{"compound": "O5Sn2Zn", "space_group": "No. 63", "system": "Cl substituting for O (Cl_O), direct coordinates 0 0.78 0.25, Wyckoff symbol 4c", "method": "DFT-HSE06", "transition level ε(+/0) measured from the VBM [eV]": 2.72, "transition level ε(+/0) measured down from the CBM [eV]": 0.02}
{"compound": "Li3NaO4Si", "space_group": "No. 88", "system": "vacancy on the Si sublattice (V_Si)", "method": "r2SCAN with HSE06 band edges", "remark": "further charges may be stable", "transition level ε(0/-) measured from the VBM [eV]": 3.09, "transition level ε(0/-) measured down from the CBM [eV]": 3.38, "transition level ε(-/2-) measured from the VBM [eV]": 3.13, "transition level ε(-/2-) measured down from the CBM [eV]": 3.34, "transition level ε(2-/3-) measured from the VBM [eV]": 3.70, "transition level ε(2-/3-) measured down from the CBM [eV]": 2.78}
{"compound": "NaO4PZn", "space_group": "No. 14", "system": "vacancy on the O sublattice (V_O), site multiplicity 4, Wyckoff letter e, coordinates 0.31 0.64 0.09", "method": "r2SCAN with HSE06 band edges", "remark": "further charges may be stable", "transition level ε(2+/0) measured from the VBM [eV]": 2.40, "transition level ε(2+/0) measured down from the CBM [eV]": 3.47}
{"compound": "Al2Ca2Hf2O9", "space_group": "No. 60", "system": "Hf-on-Ca antisite defect (Hf_Ca)", "method": "DFT-HSE06", "transition level ε(-/2-) measured from the VBM [eV]": 6.65, "transition level ε(-/2-) measured down from the CBM [eV]": 0.20}
{"compound": "Ga4O8Si", "space_group": "No. 12", "system": "Si-on-Ga antisite defect (Si_Ga), lattice site 4i, frac. coords [0.46, 0, 0.28]", "method": "DFT-HSE06", "transition level ε(+/0) measured from the VBM [eV]": 4.55, "transition level ε(+/0) measured down from the CBM [eV]": 0.04}
{"compound": "V2O5", "space_group": "Cc", "system": "F on O's site, site 4a at 0.39 0.24 0.61", "method": "r2SCAN with HSE06 band edges", "remark": "further charges may be stable", "transition level ε(+/0) measured from the VBM [eV]": 2.62, "transition level ε(+/0) measured down from the CBM [eV]": 0.35}
{"compound": "Mg3Nb2O8", "space_group": "No. 64", "system": "interstitial Nb (Nb_i)", "method": "DFT-HSE06", "transition level ε(5+/4+) measured from the VBM [eV]": 2.32, "transition level ε(5+/4+) measured down from the CBM [eV]": 3.79, "transition level ε(2+/+) measured from the VBM [eV]": 3.84, "transition level ε(2+/+) measured down from the CBM [eV]": 2.27, "transition level ε(+/0) measured from the VBM [eV]": 4.87, "transition level ε(+/0) measured down from the CBM [eV]": 1.25}
{"compound": "spinel ZnGa2O4", "space_group": "Fd-3m", "system": "O vacancy", "method": "DD-RSH-CAM", "remark": "further charges may be stable", "transition level ε(2+/+) measured from the VBM [eV]": 4.20, "transition level ε(2+/+) measured down from the CBM [eV]": 1.64, "transition level ε(+/0) measured from the VBM [eV]": 4.20, "transition level ε(+/0) measured down from the CBM [eV]": 1.64}